DFT results

Formula  Symmetry  Case  Functional  Result
spinel GeSi<sub>2</sub>N<sub>4</sub>  -  pair: Ge Si  PET-MAD scaled to r²SCAN, in a cluster expansion on structures that the potential relaxed and DFT didn't  order–disorder temperature T<sub>OD</sub> from a cluster expansion fitted to ML-potential energies and scaled to DFT 3080 K; antisite fraction at 1000 K (MLIP cluster expansion scaled to DFT) 1.6 %; E<sub>ord</sub> (MLIP-CE, scaled to DFT) 71 meV atom⁻¹
monoclinic La1 Lu1 Ru2 Sc4  Cm, no. 8  -  DFT-r2SCAN  E<sub>f</sub> -0.30 eV per atom